{"formula": "amorphous In-Ga oxide (In:Ga = 3:1)", "case": "In atom (neighbours O at 2.11, 2.16, 2.16, 2.20, 2.20 and 2.24 Å; nearest metal In at 3.17 Å; 2.71 Å from the defect) at interstitial H (charge +1; as a hydroxyl; nearest metals In at 2.5 Å, In at 2.7 Å, In at 2.9 Å, In at 3.0 Å and In at 3.1 Å)", "xc": "r2SCAN ΔSCF", "remark": "not checked against measurements; a learned potential made the glass; without the cell's charged background, about 0.2 eV higher per unit of positive charge", "ΔBE(In 3d) relative to the In mean in the defect-free film [eV]": 0.34}